Relaxed structures from a DFT study of N on Se's site in MgZn3Se4 (P-43m)

They can include metastable forms and reference structures, such as a clean host or a free molecule. Learned potentials proposed many of the starting structures, and made any amorphous part.

A periodic cell (Mg6NSe23Zn18, charge -1), relaxed in r2SCAN:
48
Lattice="-5.7376 -5.7376 5.7376 -5.7376 5.7376 5.7376 -5.7376 0 -11.4751" pbc="T T T"
Se -7.136 -1.401 -10.032
Zn -8.576 -0.053 -8.537
Se -7.138 1.49 -7.262
Se -9.98 -1.546 -7.124
Zn -8.566 2.879 -5.773
Mg -11.469 -0.013 -5.738
Mg -5.787 -0.035 -5.74
Mg -11.2 -5.47 -5.464
Zn -8.886 -3.173 -5.425
N -10.027 -4.303 -4.291
Se -7.275 -1.54 -4.298
Se -10.005 1.483 -4.267
Se -12.856 -1.544 -4.247
Zn -11.166 -3.167 -3.156
Zn -5.765 -2.871 -2.881
Zn -14.283 -0.053 -2.856
Zn -8.613 -0.034 -2.878
Zn -2.849 0.022 -2.843
Zn -11.511 2.877 -2.828
Se -7.275 -4.293 -1.547
Se -10.031 -1.539 -1.539
Se -4.277 -1.461 -1.469
Se -7.217 1.478 -1.482
Se -10.002 4.356 -1.538
Se -15.768 -1.398 -1.404
Se -13.01 1.488 -1.411
Mg -11.49 -0.041 -0.065
Zn -8.63 2.923 -0.051
Zn -8.61 -2.876 -0.036
Mg -5.734 0.029 0.015
Se -10.014 1.474 1.422
Se -10.025 -4.269 1.471
Se -7.197 -1.485 1.463
Se -13.01 -1.389 1.47
Se -4.248 1.468 1.511
Se -7.202 4.296 1.454
Zn -14.637 0.293 2.582
Zn -11.519 -2.824 2.835
Zn -8.607 0.01 2.848
Zn -5.715 -2.882 2.899
Zn -5.716 2.913 2.891
Se -7.139 -4.309 4.333
Se -10.004 -1.467 4.266
Se -7.2 1.481 4.262
Zn -8.569 -2.872 5.745
Mg -11.492 0.043 5.695
Zn -8.57 2.908 5.751
Se -9.97 1.458 7.199

A periodic cell (Mg6NSe23Zn18, charge +1), relaxed in r2SCAN with forces of up to 0.14 eV/Å left:
48
Lattice="-5.7376 -5.7376 5.7376 -5.7376 5.7376 5.7376 -5.7376 0 -11.4751" pbc="T T T"
Se -10.046 -1.637 -7.066
Se -7.323 1.451 -7.148
Mg -5.772 -0.093 -5.758
Zn -8.671 -3.35 -5.718
Mg -11.453 -0.028 -5.694
Zn -8.469 2.967 -5.55
Mg -11.582 -5.347 -5.347
Se -7.323 -1.62 -4.382
Se -4.271 1.376 -4.277
Se -9.985 1.519 -4.309
Zn -8.587 -0.035 -2.99
Zn -5.782 -2.864 -2.919
Zn -11.382 3.013 -2.94
Zn -2.891 -0.038 -2.81
Zn -14.28 0.252 -2.807
Zn -5.653 2.756 -2.802
Zn -11.896 -2.512 -2.468
Se -7.295 -4.308 -1.643
Se -9.934 4.447 -1.642
Se -9.964 -1.523 -1.531
Se -4.315 -1.493 -1.471
Se -7.243 1.426 -1.493
Se -12.699 1.557 -1.54
Se -15.334 -0.701 -0.719
Zn -8.652 2.951 -0.143
Zn -8.608 -2.987 -0.037
Mg -11.335 0.026 -0.03
Mg -5.79 -0.046 -0.003
N -15.304 0.709 0.696
Se -9.948 1.54 1.443
Se -7.239 4.31 1.423
Se -12.666 -1.494 1.513
Se -7.268 -1.518 1.456
Se -1.529 -1.394 1.502
Se -4.322 1.424 1.539
Zn -14.368 0.063 2.368
Zn -6.174 2.528 2.561
Zn -8.665 -0.042 2.847
Zn -5.812 -2.856 2.912
Zn -3.005 -0.125 2.992
Se -7.264 -4.252 4.344
Se -10.029 -1.478 4.305
Se -7.273 1.415 4.343
Mg -11.526 0.06 5.656
Zn -8.698 -2.87 5.773
Zn -8.664 2.908 5.769
Se -10.073 1.501 7.224
Se -7.336 -1.411 7.26

A periodic cell (Mg6NSe23Zn18, charge +3), relaxed in r2SCAN with forces of up to 0.23 eV/Å left:
48
Lattice="-5.7376 -5.7376 5.7376 -5.7376 5.7376 5.7376 -5.7376 0 -11.4751" pbc="T T T"
Se -7.244 -1.461 -9.901
Se -7.251 1.515 -7.263
Se -9.988 -1.519 -7.05
Mg -5.666 0.107 -5.91
Zn -8.691 2.886 -5.761
Zn -8.793 -2.943 -5.413
Se -7.04 -1.433 -4.451
Se -10.053 1.457 -4.25
Se -4.401 1.479 -4.169
N -9.758 -3.794 -3.783
Zn -11.704 -3.348 -3.376
Zn -8.258 0.215 -3.249
Zn -5.566 -2.673 -2.959
Zn -14.33 -0.008 -2.835
Zn -2.918 0.041 -2.8
Zn -11.514 2.851 -2.792
Se -9.271 -2.768 -2.231
Se -7.323 -3.953 -1.565
Se -9.99 4.342 -1.58
Se -7.249 1.472 -1.467
Se -4.228 -1.438 -1.392
Se -13.073 1.525 -1.399
Zn -8.631 2.946 -0.075
Mg -5.742 0.03 -0.014
Mg -11.729 0.269 0.232
Zn -8.313 -3.148 0.634
Se -9.954 1.504 1.449
Se -13.084 -1.397 1.467
Se -4.313 1.46 1.498
Se -7.304 4.303 1.49
Se -7.124 -1.383 1.598
Zn -14.72 0.131 2.557
Zn -5.785 2.855 2.836
Zn -11.6 -2.754 2.935
Zn -8.603 0.066 2.938
Zn -5.653 -2.843 2.978
Zn -2.965 -0.025 2.959
Se -4.296 4.272 4.233
Se -7.262 -4.17 4.294
Se -10.069 -1.399 4.254
Se -7.218 1.518 4.307
Mg -6.119 5.427 5.433
Mg -5.776 -0.001 5.728
Zn -8.722 -2.829 5.777
Zn -8.599 2.865 5.803
Mg -11.374 -0.121 5.948
Se -7.218 -1.49 7.202
Se -10.008 1.494 7.254

A periodic cell (Mg6NSe23Zn18, charge +3, atomic moments summing to 1.3 μB), relaxed in r2SCAN with forces of up to 0.30 eV/Å left:
48
Lattice="-5.7376 -5.7376 5.7376 -5.7376 5.7376 5.7376 -5.7376 0 -11.4751" pbc="T T T"
Se -7.397 1.509 -7.214
Zn -8.211 -2.493 -6.155
Mg -11.503 -0.06 -5.666
Zn -8.649 2.977 -5.7
Mg -5.853 0.28 -5.581
Mg -11.313 -5.617 -5.348
Se -7.152 -1.462 -4.286
Se -9.983 1.485 -4.279
Se -12.817 -1.659 -4.158
N -10.409 -5.017 -3.48
Zn -11.697 2.749 -3.217
Zn -11.317 -3.252 -2.851
Zn -14.303 -0.112 -2.901
Zn -8.643 -0.037 -2.857
Zn -2.792 0.037 -2.773
Se -10.672 5.069 -2.273
Se -9.97 -1.629 -1.562
Se -7.163 -4.229 -1.514
Se -4.239 -1.454 -1.485
Se -12.853 1.452 -1.532
Se -7.21 1.473 -1.519
Se -15.765 -1.329 -1.347
Mg -11.368 -0.083 -0.09
Zn -8.532 -2.84 0.013
Mg -5.724 -0.007 -0.013
Zn -8.217 2.536 0.368
Se -1.658 -1.416 1.386
Se -9.918 -4.222 1.52
Se -7.136 -1.499 1.489
Se -12.925 -1.403 1.463
Se -9.977 1.388 1.472
Se -4.349 1.55 1.474
Se -7.165 4.319 1.518
Zn -14.15 0.357 2.555
Zn -5.719 -2.99 2.844
Zn -3.067 0.029 2.837
Zn -11.411 -2.812 2.911
Zn -8.53 -0.059 2.91
Zn -11.366 2.862 2.854
Zn -5.711 2.953 2.98
Se -9.925 -1.497 4.309
Se -4.329 -1.499 4.266
Se -7.153 1.449 4.295
Se -7.062 -4.319 4.409
Mg -11.445 -0.031 5.686
Zn -8.679 2.76 5.655
Zn -8.545 -2.909 5.777
Se -9.961 1.381 7.203

A periodic cell (Mg6NSe23Zn18, charge +2, atomic moments summing to 0.7 μB), relaxed in r2SCAN with forces of up to 0.18 eV/Å left:
48
Lattice="-5.7376 -5.7376 5.7376 -5.7376 5.7376 5.7376 -5.7376 0 -11.4751" pbc="T T T"
Se -10.054 -1.64 -7.08
Se -7.341 1.446 -7.146
Zn -8.675 -3.276 -5.735
Mg -5.78 -0.087 -5.741
Mg -11.478 -0.041 -5.706
Zn -8.474 2.848 -5.47
Mg -11.593 -5.287 -5.29
Se -7.335 -1.62 -4.37
Se -4.274 1.372 -4.27
Se -10.029 1.481 -4.27
Zn -8.588 -0.045 -2.958
Zn -5.779 -2.87 -2.922
Zn -14.277 0.313 -2.906
Zn -11.4 3.009 -2.928
Zn -2.891 -0.042 -2.811
Zn -5.652 2.749 -2.804
Zn -11.916 -2.495 -2.442
Se -7.312 -4.307 -1.651
Se -9.955 4.437 -1.631
Se -9.968 -1.539 -1.522
Se -4.322 -1.486 -1.484
Se -7.247 1.433 -1.497
Se -12.718 1.548 -1.523
Se -15.205 -0.65 -0.669
Zn -8.641 2.949 -0.132
Zn -8.615 -2.995 -0.019
Mg -11.301 0.031 -0.023
Mg -5.794 -0.047 -0.012
N -15.224 0.679 0.665
Se -7.274 -1.516 1.448
Se -9.943 1.547 1.447
Se -7.239 4.316 1.421
Se -12.684 -1.49 1.501
Se -1.495 -1.385 1.484
Se -4.319 1.42 1.525
Zn -14.381 0.032 2.44
Zn -6.18 2.52 2.538
Zn -8.661 -0.042 2.844
Zn -5.82 -2.849 2.889
Zn -3.011 -0.129 2.967
Se -7.228 -4.265 4.342
Se -10.032 -1.478 4.29
Se -7.269 1.418 4.33
Mg -11.533 0.052 5.644
Zn -8.709 -2.882 5.746
Zn -8.649 2.932 5.726
Se -10.08 1.534 7.183
Se -7.358 -1.424 7.266

A periodic cell (Mg6NSe23Zn18, charge +1), relaxed in r2SCAN:
48
Lattice="-5.7376 -5.7376 5.7376 -5.7376 5.7376 5.7376 -5.7376 0 -11.4751" pbc="T T T"
Se -7.401 1.492 -7.13
Zn -8.241 -2.511 -6.155
Mg -5.799 0.172 -5.721
Zn -8.666 2.978 -5.701
Mg -11.505 -0.035 -5.639
Mg -11.331 -5.661 -5.273
Se -7.173 -1.459 -4.302
Se -10.033 1.525 -4.25
Se -12.801 -1.648 -4.156
N -10.399 -5.054 -3.505
Zn -11.615 2.977 -3.073
Zn -14.295 -0.12 -2.895
Zn -8.676 -0.014 -2.894
Zn -11.323 -3.394 -2.812
Zn -2.812 0.06 -2.764
Se -10.416 4.958 -2.129
Se -9.986 -1.625 -1.583
Se -7.152 -4.234 -1.522
Se -4.271 -1.459 -1.515
Se -12.856 1.469 -1.547
Se -7.199 1.466 -1.524
Se -15.781 -1.313 -1.335
Mg -11.388 -0.082 -0.125
Zn -8.555 -2.847 -0.014
Mg -5.704 -0.001 -0.002
Zn -8.23 2.559 0.333
Se -12.901 -1.397 1.441
Se -1.69 -1.445 1.37
Se -9.993 1.404 1.439
Se -9.946 -4.248 1.485
Se -7.147 -1.501 1.474
Se -4.328 1.551 1.487
Se -7.173 4.32 1.52
Zn -14.193 0.351 2.544
Zn -11.413 2.877 2.829
Zn -5.732 -2.991 2.869
Zn -11.421 -2.816 2.855
Zn -8.541 -0.047 2.891
Zn -2.976 0.033 2.853
Zn -5.693 2.949 2.994
Se -9.94 -1.494 4.284
Se -4.343 -1.48 4.263
Se -7.174 1.448 4.288
Se -7.079 -4.32 4.422
Mg -11.456 -0.028 5.68
Zn -8.682 2.801 5.664
Zn -8.527 -2.875 5.781
Se -9.978 1.383 7.196

A periodic cell (Mg6NSe23Zn18, atomic moments summing to 0.7 μB), relaxed in r2SCAN with forces of up to 0.31 eV/Å left:
48
Lattice="-5.7376 -5.7376 5.7376 -5.7376 5.7376 5.7376 -5.7376 0 -11.4751" pbc="T T T"
Se -7.185 -1.432 -10.016
Se -7.223 1.44 -7.196
Zn -8.314 -2.591 -6.07
Zn -8.592 2.919 -5.761
Mg -11.515 -0.026 -5.696
Mg -5.747 0.003 -5.697
Mg -11.283 -5.543 -5.49
Se -10.01 1.477 -4.304
Se -12.886 -1.588 -4.236
Se -7.238 -1.507 -4.239
N -10.326 -4.578 -3.957
Zn -11.32 -3.226 -3.002
Zn -8.691 -0.01 -2.853
Zn -11.461 2.883 -2.9
Zn -5.807 2.906 -2.892
Zn -2.859 -0.004 -2.835
Se -7.286 -4.306 -1.529
Se -10.056 -1.558 -1.527
Se -4.293 -1.489 -1.478
Se -12.927 1.419 -1.519
Se -7.234 1.452 -1.49
Se -10.041 4.288 -1.47
Se -15.777 -1.4 -1.417
Zn -8.621 -2.879 -0.028
Mg -11.486 -0.081 -0.008
Mg -5.75 0.004 0.002
Zn -8.617 2.871 -0.024
Se -10.014 1.435 1.43
Se -10.016 -4.254 1.501
Se -7.215 -1.493 1.458
Se -13.052 -1.385 1.506
Se -4.298 1.495 1.484
Se -7.224 4.273 1.462
Zn -14.656 0.21 2.738
Zn -5.769 -2.955 2.826
Zn -2.885 0.003 2.847
Zn -8.611 -0.012 2.861
Zn -11.474 2.785 2.876
Zn -5.755 2.908 2.906
Se -4.331 -1.484 4.233
Se -7.154 -4.307 4.33
Se -10.018 -1.478 4.256
Se -7.205 1.453 4.271
Zn -8.6 -2.873 5.724
Mg -11.513 0.002 5.694
Zn -8.581 2.889 5.724
Se -9.985 1.44 7.167
Zn -8.61 -0.091 8.557

A periodic cell (Mg6NSe23Zn18, charge +3, atomic moments summing to 1.3 μB), relaxed in r2SCAN with forces of up to 0.20 eV/Å left:
48
Lattice="-5.7376 -5.7376 5.7376 -5.7376 5.7376 5.7376 -5.7376 0 -11.4751" pbc="T T T"
Se -10.05 -1.66 -7.071
Se -7.343 1.433 -7.135
Zn -8.685 -3.289 -5.728
Mg -5.785 -0.091 -5.726
Mg -11.473 -0.039 -5.71
Zn -8.453 2.832 -5.458
Mg -11.603 -5.285 -5.29
Se -7.351 -1.658 -4.353
Se -4.289 1.365 -4.254
Se -10.021 1.484 -4.268
Zn -8.593 -0.043 -2.947
Zn -14.257 0.333 -2.931
Zn -11.4 3.008 -2.943
Zn -2.89 -0.045 -2.808
Zn -5.66 2.756 -2.796
Zn -11.933 -2.508 -2.452
Se -7.348 -4.296 -1.666
Se -9.953 4.449 -1.628
Se -9.976 -1.556 -1.54
Se -4.337 -1.503 -1.489
Se -7.244 1.433 -1.497
Se -12.709 1.556 -1.51
Se -15.179 -0.645 -0.671
Zn -8.601 2.974 -0.147
Zn -8.661 -2.992 -0.001
Mg -5.802 -0.054 -0.008
Mg -11.278 0.027 -0.037
N -15.233 0.663 0.655
Se -7.283 -1.531 1.449
Se -9.917 1.552 1.424
Se -7.234 4.34 1.42
Se -12.677 -1.466 1.508
Se -1.497 -1.383 1.489
Se -4.321 1.414 1.521
Zn -14.391 0.034 2.428
Zn -6.171 2.532 2.524
Zn -11.47 2.834 2.795
Zn -5.842 -2.866 2.899
Zn -8.647 -0.04 2.859
Zn -3.018 -0.129 2.972
Se -10.038 -1.463 4.289
Se -7.26 1.429 4.321
Se -7.25 -4.267 4.353
Mg -11.523 0.075 5.645
Zn -8.625 2.937 5.72
Zn -8.726 -2.874 5.761
Se -10.079 1.554 7.19
Se -7.358 -1.413 7.263

A periodic cell (Mg12NSe47Zn36, charge -1), relaxed in r2SCAN:
96
Lattice="5.7376 11.4751 5.7376 5.7376 5.7376 -11.4751 -5.7376 11.4751 -5.7376" pbc="T T T"
Zn 0.002 14.381 -14.344
Se 1.48 15.822 -13.02
Zn 2.926 8.606 -11.467
Mg 0.005 11.469 -11.468
Zn 2.83 14.386 -11.528
Mg -0.014 17.191 -11.493
Zn 2.877 20.079 -11.518
Se 4.361 9.937 -9.988
Se 1.473 12.947 -10
Se -1.48 15.731 -9.989
Se 4.258 15.746 -10.022
Se 1.466 18.678 -10.021
Se 4.273 21.466 -10.016
Zn 6.059 8.314 -8.895
Zn 2.922 5.739 -8.595
Zn 2.921 11.423 -8.645
Zn -2.86 11.474 -8.555
Zn -0.049 14.305 -8.556
Zn 5.739 14.347 -8.621
Zn 2.852 17.204 -8.614
Zn -0.008 20.064 -8.612
Zn 5.737 20.07 -8.604
Zn 2.873 22.943 -8.621
Se 4.362 7.219 -7.278
Se 7.193 9.932 -7.281
Se 1.487 9.993 -7.218
Se 4.279 12.932 -7.218
Se 1.455 15.738 -7.199
Se 7.21 15.748 -7.206
Se 4.257 18.672 -7.198
Se 1.467 21.474 -7.215
Se 7.216 21.466 -7.198
Se 4.275 24.416 -7.217
Se -1.538 12.955 -7.116
Zn 2.922 8.569 -5.788
Mg 5.771 11.429 -5.792
Mg -0.017 11.452 -5.753
Mg 0.008 5.731 -5.735
Zn -2.865 8.646 -5.737
Zn 2.867 14.326 -5.748
Zn 8.659 14.391 -5.736
Mg -0.052 17.166 -5.709
Mg 5.745 17.214 -5.729
Zn 2.849 20.068 -5.723
Zn 2.867 25.802 -5.734
Mg -5.467 11.738 -5.468
Zn -3.149 14.046 -5.414
Se 1.477 7.21 -4.269
Se 4.279 10.004 -4.285
Se -1.541 10.083 -4.257
N -4.293 12.907 -4.295
Se 1.457 12.941 -4.275
Se 7.229 12.942 -4.308
Se -1.539 15.669 -4.285
Se 4.262 15.737 -4.272
Se 10.078 15.812 -4.301
Se 7.225 18.674 -4.271
Se 4.257 21.474 -4.257
Se 1.431 18.678 -4.248
Zn -3.154 11.782 -3.152
Zn -0.048 8.649 -2.909
Zn 2.863 11.466 -2.887
Zn -0.039 14.341 -2.862
Zn 5.754 14.331 -2.889
Zn -2.862 17.178 -2.865
Zn 2.856 17.206 -2.865
Zn 5.744 20.065 -2.872
Zn 0.011 2.87 -2.814
Zn 2.83 5.685 -2.817
Zn 0.004 20.128 -2.819
Se -1.475 7.216 -1.479
Se 4.26 7.195 -1.462
Se 1.456 10.009 -1.48
Se -1.532 12.915 -1.535
Se 4.278 12.934 -1.484
Se 1.461 15.729 -1.467
Se 7.22 15.736 -1.482
Se -1.468 18.679 -1.471
Se 4.261 18.679 -1.464
Se 1.492 4.195 -1.377
Se 1.436 21.549 -1.399
Mg -0.01 5.719 -0.015
Zn 2.855 8.608 -0.002
Mg -0.036 11.494 -0.038
Mg 5.747 11.476 0.004
Zn 2.874 14.332 -0.003
Mg 0.004 17.215 0.002
Se 1.468 7.2 1.466
Se 4.271 10.009 1.469
Se 1.475 12.926 1.472
Se 7.206 12.936 1.486
Se 4.277 15.728 1.477
Se 1.467 18.687 1.464
Zn 2.914 11.483 2.912
Zn 2.864 17.209 2.863
Se 4.342 12.905 4.338

A periodic cell (Mg12NSe47Zn36, charge +1), relaxed in r2SCAN:
96
Lattice="5.7376 11.4751 5.7376 5.7376 5.7376 -11.4751 -5.7376 11.4751 -5.7376" pbc="T T T"
Zn 0.022 14.392 -14.313
Se 1.56 15.848 -13.092
Se 4.22 24.37 -12.897
Zn 2.943 14.444 -11.567
Zn -2.834 14.377 -11.45
Mg 0.123 17.212 -11.504
Zn 2.913 20.036 -11.498
Mg -0.018 11.518 -11.412
Mg 5.662 6.127 -11.119
Se 4.274 10.062 -10.054
Se 1.561 13.016 -10.078
Se -1.382 15.783 -10.028
Se 4.314 15.807 -10.03
Se 1.51 18.703 -9.99
Se 4.281 21.498 -10.036
Zn 0.191 14.479 -8.671
Zn 0.016 8.66 -8.552
Zn 2.903 11.585 -8.609
Zn 5.766 14.394 -8.633
Zn 2.962 17.285 -8.588
Zn 8.588 17.276 -8.559
Zn 0.035 20.084 -8.585
Zn 5.763 20.135 -8.606
Zn 2.915 22.972 -8.603
Zn -2.671 11.703 -8.506
Zn 5.355 8.983 -8.244
Se 4.273 7.172 -7.168
Se 1.585 10.015 -7.219
Se 7.21 10.022 -7.181
Se 4.324 13.004 -7.195
Se -1.147 13.064 -7.231
Se 1.586 15.826 -7.179
Se 7.209 15.786 -7.196
Se 10.007 18.75 -7.164
Se 4.312 18.759 -7.165
Se 1.499 21.509 -7.205
Se 7.189 21.562 -7.193
Se 4.293 24.456 -7.195
Se -3.799 10.778 -6.452
Zn 8.545 20.129 -5.754
Mg -0.007 5.805 -5.692
Zn 2.894 8.614 -5.652
Mg 0.17 11.495 -5.733
Mg 5.78 11.552 -5.69
Zn -2.908 13.876 -5.723
Zn 2.933 14.397 -5.694
Zn 8.607 14.421 -5.725
Mg -0.027 17.118 -5.71
Mg 5.751 17.256 -5.71
Zn 2.871 20.134 -5.716
Zn -2.676 8.71 -5.532
N -3.811 12.203 -5.027
Se -1.576 15.603 -4.319
Se 1.562 7.154 -4.199
Se -1.157 9.996 -4.176
Se 4.325 10.034 -4.248
Se 1.551 12.995 -4.225
Se 7.252 13.008 -4.233
Se 4.305 15.806 -4.211
Se 10.019 15.808 -4.244
Se 1.465 18.673 -4.25
Se 7.202 18.731 -4.237
Se 4.23 21.523 -4.18
Zn -2.907 11.518 -3.347
Zn -0.35 19.765 -3.151
Zn -2.85 5.794 -2.854
Zn -0.02 14.354 -2.871
Zn -2.88 17.157 -2.933
Zn 8.556 17.213 -2.858
Zn 0.024 2.923 -2.845
Zn 2.95 5.654 -2.787
Zn 0.168 8.555 -2.752
Zn 2.937 11.506 -2.84
Zn 5.761 14.383 -2.819
Zn 2.873 17.227 -2.796
Se -1.577 12.913 -1.629
Se 1.466 15.739 -1.452
Se 1.567 4.134 -1.377
Se -1.396 7.198 -1.445
Se 4.316 7.206 -1.427
Se 1.558 10.054 -1.413
Se 4.325 12.97 -1.419
Se 7.203 15.791 -1.406
Se 4.24 18.765 -1.424
Mg -0.027 11.549 -0.088
Mg 0.117 5.723 -0.025
Zn 2.925 8.642 0.013
Mg 5.833 11.52 0.03
Zn 2.898 14.368 0.025
Mg 0.065 17.235 0.03
Se 1.513 7.238 1.467
Se 4.296 10.093 1.498
Se 1.462 12.971 1.461
Se 7.268 12.983 1.529
Se 4.28 15.779 1.496
Se 1.506 18.756 1.475

A periodic cell (Mg12NSe47Zn36, atomic moments summing to 0.7 μB), relaxed in r2SCAN:
96
Lattice="5.7376 11.4751 5.7376 5.7376 5.7376 -11.4751 -5.7376 11.4751 -5.7376" pbc="T T T"
Mg 0.19 17.404 -16.945
N 1.165 18.374 -15.423
Zn 2.57 17.413 -14.464
Zn -0.003 14.359 -14.338
Se 4.202 18.658 -13.001
Se 1.452 15.757 -12.941
Se 4.262 24.414 -12.94
Zn 2.904 8.603 -11.463
Zn 2.871 14.358 -11.501
Mg -0.016 17.195 -11.46
Mg 5.703 17.232 -11.493
Zn 2.871 20.087 -11.497
Mg 5.737 22.952 -11.464
Mg 5.696 11.471 -11.426
Se 4.355 9.905 -9.964
Se 1.51 12.917 -10.018
Se 7.197 12.952 -10.006
Se -1.488 15.731 -9.982
Se 4.268 15.742 -10.008
Se 1.465 18.679 -10.011
Se 7.212 18.662 -9.995
Se 4.269 21.469 -10.006
Zn 5.93 8.288 -8.73
Zn 2.929 11.414 -8.623
Zn 8.557 11.483 -8.578
Zn 0.053 14.338 -8.644
Zn 5.735 14.351 -8.596
Zn 2.868 17.213 -8.615
Zn 8.643 17.221 -8.559
Zn -0.004 20.071 -8.609
Zn 5.736 20.069 -8.604
Zn 2.868 22.942 -8.614
Zn 8.591 22.943 -8.602
Se 7.187 9.928 -7.274
Se 4.278 7.18 -7.207
Se 1.467 10.006 -7.214
Se -1.436 12.908 -7.228
Se 4.284 12.926 -7.208
Se 1.468 15.745 -7.198
Se 7.212 15.748 -7.195
Se 4.263 18.673 -7.196
Se 1.465 21.472 -7.21
Se 7.211 21.462 -7.195
Se 4.27 24.412 -7.211
Zn -2.562 14.647 -6.051
Zn 2.881 8.601 -5.763
Mg 5.764 11.426 -5.771
Zn 2.87 25.807 -5.753
Zn -2.865 8.648 -5.72
Mg 0.002 11.431 -5.695
Zn 2.881 14.328 -5.748
Zn 8.633 14.373 -5.725
Mg 0.028 17.247 -5.714
Mg 5.74 17.211 -5.726
Zn 2.865 20.078 -5.734
Mg 5.739 22.943 -5.739
Se 1.435 7.245 -4.28
Se 4.27 9.998 -4.275
Se 1.478 12.932 -4.276
Se 7.216 12.933 -4.293
Se 4.261 15.738 -4.266
Se 10.042 15.774 -4.275
Se 7.215 18.675 -4.265
Se 4.268 21.475 -4.257
Se -1.562 10.093 -4.225
Se -1.461 15.745 -4.243
Se 1.462 18.716 -4.224
Zn 2.85 5.789 -2.903
Zn -0.064 8.661 -2.879
Zn 2.867 11.456 -2.867
Zn 5.744 14.325 -2.883
Zn 2.864 17.207 -2.856
Zn 8.615 17.189 -2.864
Zn 5.738 20.061 -2.863
Zn 2.827 22.919 -2.88
Zn 0.014 14.288 -2.841
Zn -0.008 20.134 -2.81
Se 1.432 4.298 -1.489
Se -1.467 7.199 -1.473
Se 4.259 7.205 -1.457
Se 1.45 10.013 -1.465
Se 4.27 12.931 -1.476
Se 1.46 15.731 -1.462
Se 7.202 15.725 -1.473
Se 4.253 18.689 -1.451
Se 1.437 21.561 -1.389
Zn 2.855 8.621 0.005
Mg 5.737 11.467 -0.003
Zn 2.865 14.323 0.001
Mg 5.734 17.206 -0.005
Se 4.267 10.014 1.479
Se 7.201 12.943 1.465
Se 4.261 15.739 1.469
Se 1.471 18.686 1.47
Zn 5.705 14.306 2.858
Se 4.346 12.912 4.344

A periodic cell (Mg12NSe47Zn36, charge +2, atomic moments summing to 0.7 μB), relaxed in r2SCAN:
96
Lattice="5.7376 11.4751 5.7376 5.7376 5.7376 -11.4751 -5.7376 11.4751 -5.7376" pbc="T T T"
Zn 2.88 11.481 -14.322
Zn 0.014 14.383 -14.309
Se 1.543 15.844 -13.086
Se 4.223 24.375 -12.917
Zn 2.933 14.427 -11.561
Mg 0.095 17.222 -11.509
Zn 2.901 20.039 -11.498
Mg -0.032 11.489 -11.432
Mg 5.648 6.201 -11.048
Se 4.257 10.039 -10.055
Se 1.531 12.999 -10.094
Se -1.407 15.782 -10.039
Se 4.301 15.797 -10.044
Se 1.499 18.698 -10.008
Se 4.278 21.486 -10.044
Se 7.21 24.447 -9.985
Zn 0.166 14.471 -8.696
Zn -0.016 8.647 -8.566
Zn 2.869 11.563 -8.623
Zn -2.703 11.765 -8.626
Zn 5.742 14.377 -8.642
Zn 2.93 17.263 -8.616
Zn 8.586 17.252 -8.565
Zn 0.027 20.084 -8.607
Zn 5.742 20.105 -8.619
Zn 2.914 22.965 -8.617
Zn 5.334 8.999 -8.218
Se 4.249 7.161 -7.194
Se 1.551 9.988 -7.234
Se 7.208 10.02 -7.194
Se -1.184 13.043 -7.243
Se 4.307 12.969 -7.215
Se 1.559 15.799 -7.2
Se 7.199 15.778 -7.209
Se 4.28 18.739 -7.185
Se 10.024 18.722 -7.157
Se 1.483 21.514 -7.226
Se 7.178 21.517 -7.198
Se 4.28 24.454 -7.2
Se -3.696 10.843 -6.393
Zn 2.893 2.919 -5.74
Mg -0.033 5.77 -5.725
Zn 2.875 8.591 -5.666
Mg 0.168 11.484 -5.746
Mg 5.781 11.547 -5.699
Zn -2.904 13.965 -5.736
Zn 2.924 14.375 -5.733
Zn 8.605 14.424 -5.748
Mg -0.042 17.116 -5.741
Mg 5.722 17.238 -5.732
Zn 2.839 20.121 -5.749
Zn 8.525 20.091 -5.747
Zn -2.693 8.6 -5.484
N -3.728 12.177 -5.05
Se 4.312 10.022 -4.272
Se 1.538 12.988 -4.251
Se 7.265 13.004 -4.252
Se -1.581 15.607 -4.32
Se 10.048 15.808 -4.269
Se 1.45 18.66 -4.272
Se 1.524 7.134 -4.229
Se -1.189 9.983 -4.198
Se 4.288 15.782 -4.236
Se 7.171 18.703 -4.244
Se 4.186 21.516 -4.189
Zn -2.895 11.49 -3.267
Zn -0.376 19.751 -3.201
Zn 2.927 11.5 -2.869
Zn -0.022 14.339 -2.889
Zn 5.745 14.355 -2.858
Zn 8.531 17.186 -2.882
Zn -0.01 2.936 -2.843
Zn 2.925 5.67 -2.805
Zn 0.148 8.535 -2.766
Zn 2.849 17.191 -2.832
Se -1.584 12.915 -1.626
Se -1.423 7.19 -1.459
Se 4.303 7.205 -1.452
Se 1.452 15.721 -1.472
Se 1.543 4.141 -1.387
Se 1.526 10.056 -1.449
Se 4.308 12.96 -1.446
Se 7.18 15.77 -1.444
Se 4.201 18.748 -1.442
Mg -0.033 11.539 -0.088
Mg 0.084 5.725 -0.018
Zn 2.89 8.635 -0.028
Mg 5.801 11.511 0.001
Zn 2.871 14.333 -0.001
Mg 0.045 17.214 0.002
Se 1.495 7.24 1.457
Se 4.27 10.083 1.465
Se 1.461 12.952 1.459
Se 7.216 13.015 1.491
Se 4.254 15.754 1.472
Zn 2.845 5.696 2.798
